Experimentally, Rb3NiF7 (P4/mbm) has a = 7.978, c = 5.857 Å (K3SiF7 type). At the r²SCAN level, Rb3NiF7 (space group P4/mbm, #127) shows a cell parameter a of 7.923 Å and a lattice constant c of 5.845 Å.